Simulation summary

Sb2Ge3O9, free-standing 2D crystal, +1.5% uniaxial strain in its plane, at right angles to a shortest lattice vector | r2SCAN meta-GGA | in-plane lateral strain 0.303 %
TiSnS4, free-standing 2D crystal | DFT (PBE) | electron affinity χ 6.3 eV
Ba2TiVS6 (space group P-3m1), +2% biaxial strain in the (0001) plane, other dimensions held | r2SCAN meta-GGA | net magnetization 0.1 μ_B/atom
SiSn (space group P-3m1) | DFT (PBE) | DOS near E_F (about ±0.2 eV) 0.305 states/eV per atom | Fermi velocity averaged over the Fermi surface 4.272 10⁵ m/s